First-principles data

Task: estimate the AMSET without the carriers' screening of phonons (r2SCAN's bands fitted to HSE06's, with spin-orbit coupling) result for AsBeNa (P63/mmc).
Answer: μh (AMSET, 900 K) 13 cm²/Vs, peak thermoelectric power factor (PF) for holes calculated with AMSET at 900 K 25.6 μW/(cm K²), AMSET thermopower at 900 K for 10¹⁹ cm⁻³ hole doping 452 μV/K, peak p-type ZT at 900 K with an assumed lattice thermal conductivity 0.84, AMSET hole mobility along the second-best axis at 900 K 19 cm²/Vs and 1/τ_POP (holes, pure crystal, 900 K) 228.3 per ps

Task: estimate the AMSET without the carriers' screening of phonons (r2SCAN's bands fitted to HSE06's, with spin-orbit coupling) result for Ga4Se7Sr (Pmn21).
Answer: μh (AMSET, 900 K) 1 cm²/Vs, peak thermoelectric power factor (PF) for holes calculated with AMSET at 900 K 2.2 μW/(cm K²), AMSET thermopower at 900 K for 10¹⁹ cm⁻³ hole doping 516 μV/K, peak p-type ZT at 900 K with an assumed lattice thermal conductivity 0.18, AMSET hole mobility along the second-best axis at 900 K 1 cm²/Vs and 1/τ_POP (holes, pure crystal, 900 K) 776.0 per ps

Q: What does AMSET without the carriers' screening of phonons (r2SCAN's bands fitted to HSE06's, with spin-orbit coupling) give for CdMg2Te5Zn2 (C2) (temperature: 900, bands: hse06, carriers: holes, doping: 19)?
A: The μh (AMSET, 900 K) is 12 cm²/Vs, the AMSET hole mobility along the second-best axis at 900 K is 12 cm²/Vs, the fraction of hole scattering due to polar phonons in the pure crystal at 900 K is 94 %, the 1/τ_POP (holes, pure crystal, 900 K) is 192.7 per ps, the AMSET carrier mobility at a p-type doping level of 10¹⁹ cm⁻³ and T = 900 K is 11 cm²/Vs and the p-type conductivity at p = 10¹⁹ cm⁻³ and 900 K (AMSET) is 17 S/cm.

Task: estimate the AMSET without the carriers' screening of phonons (r2SCAN's bands fitted to HSE06's, with spin-orbit coupling) result for As4BeCaSi2 (I-4).
Answer: μh (AMSET, 900 K) 2 cm²/Vs, peak thermoelectric power factor (PF) for holes calculated with AMSET at 900 K 15.2 μW/(cm K²), AMSET thermopower at 900 K for 10¹⁹ cm⁻³ hole doping 640 μV/K, peak p-type ZT at 900 K with an assumed lattice thermal conductivity 0.96, AMSET hole mobility along the second-best axis at 900 K 2 cm²/Vs and 1/τ_POP (holes, pure crystal, 900 K) 188.5 per ps

Task: estimate the AMSET without the carriers' screening of phonons (r2SCAN's bands fitted to HSE06's, with spin-orbit coupling) result for Ba4In6O13 (Iba2).
Answer: μh (AMSET, 900 K) 4 cm²/Vs, peak thermoelectric power factor (PF) for holes calculated with AMSET at 900 K 2.0 μW/(cm K²), AMSET thermopower at 900 K for 10¹⁹ cm⁻³ hole doping 381 μV/K, peak p-type ZT at 900 K with an assumed lattice thermal conductivity 0.16, AMSET hole mobility along the second-best axis at 900 K 4 cm²/Vs and 1/τ_POP (holes, pure crystal, 900 K) 704.7 per ps

Task: estimate the AMSET without the carriers' screening of phonons (r2SCAN's bands fitted to HSE06's, with spin-orbit coupling) result for BiLa3S6 (P21/m) (temperature: 900, bands: hse06, carriers: holes, doping: 19).
Answer: μh (AMSET, 900 K) 1 cm²/Vs, AMSET hole mobility along the second-best axis at 900 K 2 cm²/Vs, fraction of hole scattering due to polar phonons in the pure crystal at 900 K 97 %, 1/τ_POP (holes, pure crystal, 900 K) 723.8 per ps, AMSET carrier mobility at a p-type doping level of 10¹⁹ cm⁻³ and T = 900 K 1 cm²/Vs and p-type conductivity at p = 10¹⁹ cm⁻³ and 900 K (AMSET) 2 S/cm

Task: estimate the AMSET without the carriers' screening of phonons (r2SCAN's bands fitted to HSE06's, with spin-orbit coupling) result for alpha-magnesium antimonide (temperature: 900, bands: hse06, carriers: holes, doping: 19).
Answer: μh (AMSET, 900 K) 20 cm²/Vs, AMSET hole mobility along the second-best axis at 900 K 8 cm²/Vs, fraction of hole scattering due to polar phonons in the pure crystal at 900 K 95 %, 1/τ_POP (holes, pure crystal, 900 K) 210.0 per ps, AMSET carrier mobility at a p-type doping level of 10¹⁹ cm⁻³ and T = 900 K 19 cm²/Vs and p-type conductivity at p = 10¹⁹ cm⁻³ and 900 K (AMSET) 37 S/cm

Task: estimate the AMSET without the carriers' screening of phonons (r2SCAN's bands fitted to HSE06's, with spin-orbit coupling) result for BaO7Si2Zn2 (Cmcm).
Answer: μh (AMSET, 900 K) 0.0 cm²/Vs, peak thermoelectric power factor (PF) for holes calculated with AMSET at 900 K 0.5 μW/(cm K²), AMSET thermopower at 900 K for 10¹⁹ cm⁻³ hole doping 551 μV/K, peak p-type ZT at 900 K with an assumed lattice thermal conductivity 0.05, AMSET hole mobility along the second-best axis at 900 K 0.0 cm²/Vs and 1/τ_POP (holes, pure crystal, 900 K) 2221.5 per ps

Task: estimate the AMSET without the carriers' screening of phonons (r2SCAN's bands fitted to HSE06's, with spin-orbit coupling) result for Ag2BeSiTe4 (I-42m) (temperature: 900, bands: hse06, carriers: holes, doping: 19).
Answer: μh (AMSET, 900 K) 31 cm²/Vs, AMSET hole mobility along the second-best axis at 900 K 34 cm²/Vs, fraction of hole scattering due to polar phonons in the pure crystal at 900 K 90 %, 1/τ_POP (holes, pure crystal, 900 K) 84.4 per ps, AMSET carrier mobility at a p-type doping level of 10¹⁹ cm⁻³ and T = 900 K 25 cm²/Vs and p-type conductivity at p = 10¹⁹ cm⁻³ and 900 K (AMSET) 40 S/cm

Task: estimate the AMSET without the carriers' screening of phonons (r2SCAN's bands fitted to HSE06's, with spin-orbit coupling) result for CdMgTe4Zn2 (I-42m).
Answer: μh (AMSET, 900 K) 13 cm²/Vs, peak thermoelectric power factor (PF) for holes calculated with AMSET at 900 K 14.3 μW/(cm K²), AMSET thermopower at 900 K for 10¹⁹ cm⁻³ hole doping 444 μV/K, peak p-type ZT at 900 K with an assumed lattice thermal conductivity 0.79, AMSET hole mobility along the second-best axis at 900 K 13 cm²/Vs and 1/τ_POP (holes, pure crystal, 900 K) 180.3 per ps

Q: What does AMSET without the carriers' screening of phonons (r2SCAN's bands fitted to HSE06's, with spin-orbit coupling) give for Br2I2Nb (Immm)?
A: The μh (AMSET, 900 K) is 1 cm²/Vs, the peak thermoelectric power factor (PF) for holes calculated with AMSET at 900 K is 7.3 μW/(cm K²), the AMSET thermopower at 900 K for 10¹⁹ cm⁻³ hole doping is 641 μV/K, the peak p-type ZT at 900 K with an assumed lattice thermal conductivity is 0.57, the AMSET hole mobility along the second-best axis at 900 K is 1 cm²/Vs and the 1/τ_POP (holes, pure crystal, 900 K) is 451.0 per ps.

Task: estimate the AMSET, without screening, in r2SCAN with spin-orbit coupling result for HgMgP4Si2 (I-4) (temperature: 900, carriers: holes, doping: 19).
Answer: μh (AMSET, 900 K) 7 cm²/Vs, AMSET thermopower at 900 K for 10¹⁹ cm⁻³ hole doping 589 μV/K and peak thermoelectric power factor (PF) for holes calculated with AMSET at 900 K 27.0 μW/(cm K²)

Q: What does AMSET without the carriers' screening of phonons (r2SCAN's bands fitted to HSE06's, with spin-orbit coupling) give for Tl2Cu2HfS4 (C2/m)?
A: The μh (AMSET, 900 K) is 2 cm²/Vs, the peak thermoelectric power factor (PF) for holes calculated with AMSET at 900 K is 7.0 μW/(cm K²), the AMSET thermopower at 900 K for 10¹⁹ cm⁻³ hole doping is 505 μV/K, the peak p-type ZT at 900 K with an assumed lattice thermal conductivity is 0.42, the AMSET hole mobility along the second-best axis at 900 K is 2 cm²/Vs and the 1/τ_POP (holes, pure crystal, 900 K) is 610.2 per ps.

Q: What does AMSET without the carriers' screening of phonons (r2SCAN's bands fitted to HSE06's, with spin-orbit coupling) give for chalcopyrite zinc silicon arsenide (I-42d)?
A: The μh (AMSET, 900 K) is 67 cm²/Vs, the peak thermoelectric power factor (PF) for holes calculated with AMSET at 900 K is 54.2 μW/(cm K²), the AMSET thermopower at 900 K for 10¹⁹ cm⁻³ hole doping is 440 μV/K, the peak p-type ZT at 900 K with an assumed lattice thermal conductivity is 1.72, the AMSET hole mobility along the second-best axis at 900 K is 63 cm²/Vs and the 1/τ_POP (holes, pure crystal, 900 K) is 45.7 per ps.

Q: What does AMSET, without screening, in r2SCAN with spin-orbit coupling give for Ag2In2S5Zn (C2221) (temperature: 900, carriers: holes, doping: 19)?
A: The μh (AMSET, 900 K) is 2 cm²/Vs, the AMSET thermopower at 900 K for 10¹⁹ cm⁻³ hole doping is 558 μV/K and the peak thermoelectric power factor (PF) for holes calculated with AMSET at 900 K is 5.2 μW/(cm K²).

Q: What does AMSET without the carriers' screening of phonons (r2SCAN's bands fitted to HSE06's, with spin-orbit coupling) give for BeMgP4Si2 (I-4)?
A: The μh (AMSET, 900 K) is 20 cm²/Vs, the peak thermoelectric power factor (PF) for holes calculated with AMSET at 900 K is 41.7 μW/(cm K²), the AMSET thermopower at 900 K for 10¹⁹ cm⁻³ hole doping is 546 μV/K, the peak p-type ZT at 900 K with an assumed lattice thermal conductivity is 1.82, the AMSET hole mobility along the second-best axis at 900 K is 20 cm²/Vs and the 1/τ_POP (holes, pure crystal, 900 K) is 84.2 per ps.

Q: What does AMSET without the carriers' screening of phonons (r2SCAN's bands fitted to HSE06's, with spin-orbit coupling) give for BeO2Zn (I-42d)?
A: The μh (AMSET, 900 K) is 1 cm²/Vs, the peak thermoelectric power factor (PF) for holes calculated with AMSET at 900 K is 6.0 μW/(cm K²), the AMSET thermopower at 900 K for 10¹⁹ cm⁻³ hole doping is 636 μV/K, the peak p-type ZT at 900 K with an assumed lattice thermal conductivity is 0.48, the AMSET hole mobility along the second-best axis at 900 K is 1 cm²/Vs and the 1/τ_POP (holes, pure crystal, 900 K) is 757.4 per ps.

Task: estimate the AMSET without the carriers' screening of phonons (r2SCAN's bands fitted to HSE06's, with spin-orbit coupling) result for MgN2Zr (I41/amd).
Answer: μh (AMSET, 900 K) 9 cm²/Vs, peak thermoelectric power factor (PF) for holes calculated with AMSET at 900 K 16.1 μW/(cm K²), AMSET thermopower at 900 K for 10¹⁹ cm⁻³ hole doping 454 μV/K, peak p-type ZT at 900 K with an assumed lattice thermal conductivity 0.73, AMSET hole mobility along the second-best axis at 900 K 9 cm²/Vs and 1/τ_POP (holes, pure crystal, 900 K) 256.8 per ps

Q: What does AMSET without the carriers' screening of phonons (r2SCAN's bands fitted to HSE06's, without spin-orbit coupling) give for AgLaOTe (P4/nmm) (temperature: 900, bands: hse06, carriers: holes, doping: 19)?
A: The μh (AMSET, 900 K) is 6 cm²/Vs, the AMSET hole mobility along the second-best axis at 900 K is 8 cm²/Vs, the fraction of hole scattering due to polar phonons in the pure crystal at 900 K is 97 %, the 1/τ_POP (holes, pure crystal, 900 K) is 448.5 per ps, the AMSET carrier mobility at a p-type doping level of 10¹⁹ cm⁻³ and T = 900 K is 6 cm²/Vs and the p-type conductivity at p = 10¹⁹ cm⁻³ and 900 K (AMSET) is 9 S/cm.

Q: What does AMSET without the carriers' screening of phonons (r2SCAN's bands fitted to HSE06's, without spin-orbit coupling) give for AsBrCa2 (R-3m) (temperature: 900, bands: hse06, carriers: holes, doping: 19)?
A: The μh (AMSET, 900 K) is 1 cm²/Vs, the AMSET hole mobility along the second-best axis at 900 K is 1 cm²/Vs, the fraction of hole scattering due to polar phonons in the pure crystal at 900 K is 94 %, the 1/τ_POP (holes, pure crystal, 900 K) is 872.3 per ps, the AMSET carrier mobility at a p-type doping level of 10¹⁹ cm⁻³ and T = 900 K is 1 cm²/Vs and the p-type conductivity at p = 10¹⁹ cm⁻³ and 900 K (AMSET) is 1 S/cm.

Task: estimate the AMSET without the carriers' screening of phonons (r2SCAN's bands fitted to HSE06's, with spin-orbit coupling) result for BeGeAsP (Cc).
Answer: μh (AMSET, 900 K) 113 cm²/Vs, AMSET thermopower at 900 K for 10¹⁹ cm⁻³ hole doping 437 μV/K, AMSET hole mobility along the second-best axis at 900 K 103 cm²/Vs, 1/τ_POP (holes, pure crystal, 900 K) 30.9 per ps, fraction of hole scattering due to polar phonons in the pure crystal at 900 K 84 % and p-type conductivity at p = 10¹⁹ cm⁻³ and 900 K (AMSET) 114 S/cm

Task: estimate the AMSET without the carriers' screening of phonons (r2SCAN's bands fitted to HSE06's, with spin-orbit coupling) result for layered hexagonal MgMoN2.
Answer: μh (AMSET, 900 K) 55 cm²/Vs, peak thermoelectric power factor (PF) for holes calculated with AMSET at 900 K 15.6 μW/(cm K²), AMSET thermopower at 900 K for 10¹⁹ cm⁻³ hole doping 333 μV/K, peak p-type ZT at 900 K with an assumed lattice thermal conductivity 0.84, AMSET hole mobility along the second-best axis at 900 K 71 cm²/Vs and 1/τ_POP (holes, pure crystal, 900 K) 68.8 per ps